Computed values

Q: What does r2SCAN shifted to the HSE06 gap give for AgCs₃O₈P₂ [C2/m]?
A: The refractive index at 589 nm in a direction 49° from the a axis is 1.76, the refractive index at 589 nm at 41° to the c axis is 1.71 and the refractive index along the b axis at 589 nm is 3.58.

Task: estimate the r2SCAN shifted to the HSE06 gap result for low-temperature magnesium nickel hydride.
Answer: refractive index along the b axis at 589 nm 2.71, refractive index at 589 nm at 38° to the c axis 2.71 and refractive index at 589 nm in a direction 15° from the a axis 2.73

Task: estimate the r2SCAN shifted to the HSE06 gap result for Y4C2SeS [P-6m2].
Answer: refractive index at 589 nm (E ⊥ c) 3.09 and refractive index along the c axis at 589 nm 3.52

Task: estimate the r2SCAN shifted to the HSE06 gap result for Na₂NiO₂Rb [I4/mmm].
Answer: refractive index at 589 nm (E ⊥ c) 1.83 and refractive index along the c axis at 589 nm 1.87

Task: estimate the r2SCAN shifted to the HSE06 gap result for Dy₂S₅Zr [Pnma].
Answer: refractive index na at 589 nm 3.03, refractive index along the b axis at 589 nm 3.13 and refractive index along the c axis at 589 nm 3.02

Q: What does r2SCAN+U shifted to the HSE06 gap give for BaNiO₂ [Cmcm]?
A: The refractive index na at 589 nm is 2.15, the refractive index along the b axis at 589 nm is 2.09 and the refractive index along the c axis at 589 nm is 2.34.

Task: estimate the r2SCAN shifted to the HSE06 gap + SOC result for CsInPo₂ [I4/mcm].
Answer: refractive index at 589 nm (E ⊥ c) 2.82 and refractive index along the c axis at 589 nm 3.65

Q: What does r2SCAN+rVV10 shifted to the HSE06 gap give for Br₄Cs₂Ra [I4̄2d]?
A: The refractive index at 589 nm (E ⊥ c) is 1.80 and the refractive index along the c axis at 589 nm is 1.79.

Q: What does r2SCAN+rVV10 shifted to the HSE06 gap give for C₁₆H₉N₃O₂ [Cc]?
A: The refractive index along the b axis at 589 nm is 1.65, the refractive index at 589 nm at 25° to the c axis is 2.09 and the refractive index at 589 nm in a direction 30° from the a axis is 2.27.

Task: estimate the r2SCAN+U+rVV10 shifted to the HSE06 gap result for Br₆Li₂MnNa [P1].
Answer: refractive index at 589 nm at 33° to the c axis 1.98, refractive index at 589 nm in a direction 59° from the a axis 1.79 and refractive index at 589 nm in a direction 49° from the a axis 2.11

Q: What does r2SCAN+U shifted to the HSE06 gap give for CoKO₂ [P4/nmm]?
A: The refractive index at 589 nm (E ⊥ c) is 1.95 and the refractive index along the c axis at 589 nm is 2.13.

Task: estimate the r2SCAN+rVV10 shifted to the HSE06 gap result for Cl₃GeLi [R3m].
Answer: refractive index at 589 nm (E ⊥ c) 1.86 and refractive index along the c axis at 589 nm 1.83

Task: estimate the r2SCAN shifted to the HSE06 gap result for ClK₂O₂ [I4/mmm].
Answer: refractive index at 589 nm (E ⊥ c) 1.51 and refractive index along the c axis at 589 nm 1.63

Q: What does r2SCAN+rVV10 shifted to the HSE06 gap give for InGaCl4 [Pnma]?
A: The refractive index na at 589 nm is 1.93, the refractive index along the b axis at 589 nm is 1.89 and the refractive index along the c axis at 589 nm is 1.91.

Q: What does r2SCAN shifted to the HSE06 gap give for F₅Pd₂Rb [Imma]?
A: The refractive index na at 589 nm is 1.76, the refractive index along the b axis at 589 nm is 1.85 and the refractive index along the c axis at 589 nm is 1.85.

Task: estimate the r2SCAN shifted to the HSE06 gap result for AcF₈LaLi₂ [I4̄].
Answer: refractive index at 589 nm (E ⊥ c) 1.49 and refractive index along the c axis at 589 nm 1.51

Task: estimate the r2SCAN shifted to the HSE06 gap + SOC result for Br₆SbTl₃ [P4₂/m].
Answer: refractive index at 589 nm (E ⊥ c) 2.72 and refractive index along the c axis at 589 nm 2.65

Task: estimate the r2SCAN+rVV10 shifted to the HSE06 gap result for Br₆GePmTl [P312].
Answer: refractive index at 589 nm (E ⊥ c) 2.18 and refractive index along the c axis at 589 nm 2.14

Task: estimate the r2SCAN shifted to the HSE06 gap result for Na2Li2PbO4 [C2/m].
Answer: refractive index at 589 nm in a direction 14° from the a axis 1.85, refractive index along the b axis at 589 nm 1.89 and refractive index at 589 nm at 52° to the c axis 1.95

Task: estimate the r2SCAN shifted to the HSE06 gap result for Pt₂S₃Tl [P3̄m1].
Answer: refractive index at 589 nm (E ⊥ c) 4.75 and refractive index along the c axis at 589 nm 3.16

Q: What does r2SCAN shifted to the HSE06 gap + SOC give for BiCaCl₆K [P3̄1c]?
A: The refractive index at 589 nm (E ⊥ c) is 1.89 and the refractive index along the c axis at 589 nm is 1.85.

Task: estimate the r2SCAN+U shifted to the HSE06 gap result for Hg3UTe2Br6 [C2/m].
Answer: refractive index at 589 nm nearly normal to the ab plane 2.20, refractive index along the b axis at 589 nm 2.46 and refractive index at 589 nm in a direction 3° from the a axis 2.74

Q: What does r2SCAN shifted to the HSE06 gap give for O₈SSb₂Te [P1̄]?
A: The refractive index at 589 nm at 24° to the c axis is 1.97, the refractive index at 589 nm in a direction 10° from the a axis is 2.00 and the index of refraction at 36° to the b-axis for a wavelength of 589 nm is 2.04.

Q: What does r2SCAN shifted to the HSE06 gap give for YAM (YAM)?
A: The refractive index at 589 nm at 4° to the c axis is 1.82, the refractive index along the b axis at 589 nm is 1.83 and the principal refractive index at 589 nm (axis close to the bc-plane normal) is 1.84.
As measured, Y4Al2O9 (phase not stated) has a refractive index of 1.76 (sputtered film, middle of transparent range).

Task: estimate the r2SCAN+rVV10 shifted to the HSE06 gap result for Ca₃Cu₂I₂O₄ [I4/mmm].
Answer: refractive index at 589 nm (E ⊥ c) 2.84 and refractive index along the c axis at 589 nm 2.11

Task: estimate the r2SCAN shifted to the HSE06 gap result for CaCsF₅Rb₂ [Immm].
Answer: refractive index na at 589 nm 1.46, refractive index along the b axis at 589 nm 1.45 and refractive index along the c axis at 589 nm 1.46

Task: estimate the r2SCAN shifted to the HSE06 gap result for Er₂O₆W [P2/c].
Answer: refractive index along the b axis at 589 nm 2.12, refractive index at 589 nm in a direction 45° from the a axis 2.13 and refractive index at 589 nm at 30° to the c axis 2.23

Task: estimate the r2SCAN+rVV10 shifted to the HSE06 gap result for C₉H₁₇NO₆ [P2₁].
Answer: refractive index at 589 nm in a direction 37° from the a axis 1.57, refractive index at 589 nm at 47° to the c axis 1.62 and refractive index along the b axis at 589 nm 1.62

Task: estimate the r2SCAN shifted to the HSE06 gap result for ScGaO3 [P63cm].
Answer: refractive index at 589 nm (E ⊥ c) 2.00 and refractive index along the c axis at 589 nm 1.98

Q: What does r2SCAN shifted to the HSE06 gap give for KNaO₃Ti [C2/c]?
A: The refractive index na at 589 nm is 1.74, the refractive index along c* at a wavelength of 589 nm is 1.84 and the refractive index along the b axis at 589 nm is 1.86.

Q: What does r2SCAN shifted to the HSE06 gap give for CaTa2O(P4O13)(P2O7) [C2/m]?
A: The refractive index at 589 nm in a direction 4° from the a axis is 1.63, the refractive index along the b axis at 589 nm is 1.66 and the refractive index at 589 nm nearly normal to the ab plane is 1.69.

Task: estimate the r2SCAN+U shifted to the HSE06 gap result for CrF₅Mg [P2₁/c].
Answer: refractive index along the c axis at 589 nm 1.48, RI (589 nm, ⊥ bc plane) 1.49 and refractive index along the b axis at 589 nm 1.50